Calculated properties

Task: estimate the r²SCAN with HSE06 band edges result for Al vacancy in Ag2Al2Se3S (C2).
Answer: unpaired electrons (charge -3) 0.00